tetragonal C1 Ge1 Si2 in P-4m2, #115
functional: PET-OMat-S (machine-learned potential)
enthalpy of formation: 0.29 eV per atom